DFT results

Within RPBE ΔSCF on r²SCAN+rVV10 geometries, an N atom (bonded to 2 Si and 2 Co of the surface) of reacted NF3 (split into N (on Co and Si) and 3 × F (on Si)) on bare CoSi2(111), ending in a Si-Co-Si trilayer (coverage 0.91 per nm²) (remark: its lab check passed, but had no case like this; other products may be lower) is found to have a core-level N 1s binding energy (from the Fermi level, calibrated to one measured line) of 396.86 eV.
The reaction (O)2Hf(NEtMe)2* + H2O → (O)2Hf(NEtMe)(OH)* + HNEtMe (co-reactant's ligand exchange; following O-H* + Hf(NEtMe)4 → O-Hf(NEtMe)3* + HNEtMe and then O-H* + O-Hf(NEtMe)3* → (O)2Hf(NEtMe)2* + HNEtMe; the grafted Hf is bonded to two O of the surface) on amorphous SiO2 with an areal OH density of 4.1 groups/nm² (periodic surface cell, 1.45 nm²) was studied in r²SCAN+rVV10 (remark: one patch of a glass that a learned potential made; the reference surface relaxed to a lower form), where its Bader charge of the reacting Hf atom at the transition state equals 2.58 e, its Bader charge of the reacting N atom at the transition state equals -1.25 e, its Bader charge of the reacting O atom at the transition state equals -1.28 e and its Bader charge of the reacting H atom at the transition state equals 0.58 e.
Within scalar-relativistic r²SCAN, a free pair of neutral hydrogen and xenon atoms (lowest electronic state found, positive when Xe carries the partial positive charge) is found to have a dipole moment (2 Å apart) of 0.98 D, a dipole moment (2.2 Å apart) of 0.84 D, a dipole moment (2.4 Å apart) of 0.66 D, a dipole moment (2.6 Å apart) of 0.48 D and a dipole moment (2.8 Å apart) of 0.33 D.
the dissociation of adsorbed TaNBr3 into adsorbed TaBr3 and adsorbed N on the N-terminated (10-11) surface of ε-TaN was studied in r²SCAN+rVV10//rev-vdW-DF2 (remark: this method puts whole depositions too far uphill), where its reaction energy (each species adsorbed separately) equals 0.95 eV.
the unimolecular gas-phase decomposition of InCl2(NH3) to InCl2 + NH3 was studied in r²SCAN-D4//ωB97X-D3(BJ) (remark: not checked against measurements), where its bond dissociation energy at 0 K equals 0.91 eV.
Within DD-RSH-CAM, As on Si's site in GeSi3 (P-4m2) (an ordered alloy, on the 2g site with 2 Si + 2 Ge neighbours at a mean 2.38 Å) (remark: a less sure level; may be too deep; this method missed its lab check) is found to have a transition level above valence band (+1/0) of 0.74 eV and a transition level below conduction band (+1/0) of 0.16 eV.
Within DFT (PBEsol), polar orthorhombic (Pca21) Hf0.5Zr0.5O2 with Ba on 3.12% of the cation sites and compensating vacancies on 1.56% of the O sites (coherently strained (111) film, +3% biaxial, disorder represented by one Zr16Hf15BaO63 quasirandom cell, single ferroelectric domain, 1-axis long, 3-axis parallel to the fluorite-referenced polarization) (remark: not checked against measurements) is found to have an elastic constant C44 of 69 GPa, an elastic constant C55 of 40 GPa and an elastic constant C66 of 80 GPa.
Within harmonic transition-state theory on r²SCAN+rVV10//rev-vdW-DF2, the decomposition of chemisorbed or physisorbed Hf(NH2)Cl3 to surface-bound Hf(NH2)Cl2 and Cl on Hf/N-terminated HfN(100) (remark: the same calculation in rev-vdW-DF2 missed its lab check on barriers; the program warned about an electronic state) is found to have a log10 of the forward rate constant in s⁻¹ (200 °C) of 1.1, a log10 of the forward rate constant in s⁻¹ (300 °C) of 3.2, a log10 of the forward rate constant in s⁻¹ (400 °C) of 4.7 and a log10 of the backward rate constant in s⁻¹ (300 °C, per site at unit coverages) of 8.4.
Within optB88-vdW//rev-vdW-DF2, Al(CH3)2 adsorbed on Ru(0001) (remark: the same calculation in rev-vdW-DF2 missed its lab check; some starts fell apart, so it may be short-lived) is found to have a formation energy (against Al(s), CH4(g) and H2(g)) of -0.55 eV.
Within DFT (PBEsol), Zn at the fcc Rh Σ5 (310)[001] symmetric tilt GB (Γ = 1/0.91 atoms/nm²) (remark: the same calculation in r2SCAN missed its lab check) is found to have a segregation energy from a substitutional site in bulk Rh (negative if bound) (most stable site) of -0.20 eV.
Within r2SCAN meta-GGA, a free-standing wire, 0.44 nm across and running along [111], of rhodium aluminide (Pm-3m, No. 221) (periodic Al3Rh3 cell of 6 atoms, current parallel to the wire, at 300 K) (remark: not checked against measurements; magnetic here, unlike the bulk, perhaps spuriously; its moments gain little, and may vanish with more k-points) is found to have a ballistic conductance (Fermi level shifted by -0.2 eV) of 1.56 G₀, a ballistic conductance (Fermi level shifted by -0.1 eV) of 1.53 G₀, a ballistic conductance (Fermi level shifted by +0.1 eV) of 1.28 G₀ and a ballistic conductance (Fermi level shifted by +0.2 eV) of 1.91 G₀.
the ligand-exchange pathway from NbI5 + Si2H6 to NbHI4 + SiH3SiH2I in the gas phase was studied in transition-state theory with Eckart tunneling on PBE0-D3(BJ)//ωB97X-D3(BJ) (remark: not checked against measurements), where its log10 of the rate constant in cm³ molecule⁻¹ s⁻¹ (100 °C, high-pressure limit) equals -21.0, its log10 of the rate constant in cm³ molecule⁻¹ s⁻¹ (200 °C, high-pressure limit) equals -19.7, its log10 of the rate constant in cm³ molecule⁻¹ s⁻¹ (300 °C, high-pressure limit) equals -18.9 and its log10 of the rate constant in cm³ molecule⁻¹ s⁻¹ (400 °C, high-pressure limit) equals -18.3.
Within HSE06 hybrid DFT, Mn on C's site in C (Fd-3m) (charge +1, 2 unpaired electrons) (remark: from a small supercell, whose images affect the defect strongly) is found to have a distance from Mn to C (the 4 nearest C) of 1.76 Å and a stretching force constant between Mn and C (the 4 nearest C) of 27.8 eV/Å².
Within r²SCAN+rVV10, a freestanding HfO2 membrane with (110) faces and 6 cation layers, derived from the tetragonal P42/nmc polymorph (Miller indices referred to a 3.6 × 3.6 × 5.2 Å cell, 4 H2O adsorbed per 26 Å² surface cell on each side) (remark: not checked against measurements; some molecules are loosely bound and turn easily; sensitive to the arrangement of H; the k-mesh can miss a band edge) is found to have an ionisation energy (mean of both faces) of 6.52 eV, an electron affinity (mean of both faces) of 1.35 eV and a computed band gap (counting any surface states) of 5.17 eV.
Within ωB97M-V//ωB97X-D3(BJ), gaseous Hf(NCO)2 (name: bis(isocyanato)hafnium) (remark: not checked against measurements) is found to have a vertical ionization energy of 7.77 eV, an adiabatic ionization energy of 7.20 eV, a vertical electron affinity of 1.03 eV and an adiabatic electron affinity of 1.25 eV.
Within CCSD(T)//ωB97X-D3(BJ), the gas-phase reaction e + ZrO2 → ZrO + O⁺ + 2e (remark: not checked against measurements; a ground state's spin is unsure) is found to have a thermochemical threshold energy at 0 K of 19.93 eV.